Task: estimate the r2SCAN result for a free-standing 1.09 nm thick (110) film of Ir in Fm-3m (8 layers of atoms, upper face decorated with ordered chlorine adatoms at an areal density of 9.5 nm⁻²) (remark: magnetic here, unlike the bulk, perhaps spuriously; functionals differ widely on its moments).
Answer: density of states at the Fermi energy per conductor atom 1.02 states/(eV atom)

Task: estimate the PBEsol + non-self-consistent spin-orbit coupling on rescaled r2SCAN geometries result for a free-standing 0.94 nm thick (110) film of Ta in Im-3m (4 ML thick).
Answer: DOS at E_F 1.32 states/(eV atom)

Q: What does RPBE on rescaled r2SCAN geometries give for a free-standing 0.59 nm thick (001) film of NbAs in I41md (4 atomic layers, unlike faces with the top one Nb-terminated)?
A: The DOS at E_F is 0.589 states/(eV atom).

Q: What does PBEsol on rescaled r2SCAN geometries give for a free-standing 0.44 nm diameter [111] nanowire of IrAl in Pm-3m (6 atoms per repeat, as Al3Ir3)?
A: The DOS at E_F is 1.16 states/(eV atom).

Q: What does PBEsol on rescaled r2SCAN geometries give for a free-standing 2.99 nm thick (0001) film of Ru in P6₃/mmc (14 layers of atoms, upper face decorated with ordered oxygen adatoms at an areal density of 7.9 nm⁻²) (remark: a slightly lower magnetic state may exist)?
A: The density of states at the Fermi energy per conductor atom is 0.905 states/(eV atom).

Q: What does r2SCAN give for a free-standing 0.61 nm diameter [111] nanowire of Al₃Sc in Pm-3m (12 atoms per unit cell, composition Al₉Sc₃) (remark: magnetic here, unlike the bulk, perhaps spuriously; functionals differ widely on its moments; another spin state competes)?
A: The DOS at E_F is 0.277 states/(eV atom).

Q: What does PBEsol on rescaled r2SCAN geometries give for a free-standing 0.45 nm thick (112) film of TaAs in I4₁md (4 atomic layers thick, inequivalent surfaces, Ta termination on top)?
A: The broadened density of states at the Fermi level (E_F in the band gap) is 0.0715 states/(eV atom).

Task: estimate the PBEsol result for randomly placed Si vacancies in HfSi₂ in Cmcm (Si-site fraction 9%, overall site fraction 5.9/100).
Answer: DOS at E_F 0.30 states/(eV atom)

Q: What does r2SCAN on PBEsol geometries give for randomly placed Ti vacancies in TiC in Fm-3m (Ti-site fraction 24%, overall site fraction 12.0/100) (remark: many defects may have changed form on relaxing; some light atoms bonded to each other; not fully relaxed)?
A: The DOS at E_F is 0.26 states/(eV atom).

Q: What does r2SCAN on PBEsol geometries give for the amorphous phase of Os₂Al₃ (melted and then quenched) (remark: a learned potential made the glass)?
A: The density of states at the Fermi energy N(E_F) is 0.41 states/(eV atom) and the energy above the I4/mmm crystal is 0.350 eV/atom.

Q: What does PBEsol give for randomly placed H atoms on N sites in W2N in I41/amd (6.2 per 100 lattice sites, or 19% of the N sites)?
A: The DOS at E_F is 0.44 states/(eV atom).

Q: What does PBEsol give for randomly placed Cl atoms on C sites in WC in P-6m2 (C-site fraction 24%, overall site fraction 11.8/100)?
A: The DOS at E_F is 0.39 states/(eV atom).